DFT results

Mg2Sc2MoWO8 (C2/m) by LC-ωPBE (remark: not the ground state; without LO-TO splitting) => top zone-centre optical mode 660 cm^-1
tetragonal Cu-Au-Sn compound CuAuSn (I4/mmm), (001) in-plane biaxial strain of +1% by r2SCAN (remark: without LO-TO splitting) => top zone-centre optical mode 174 cm^-1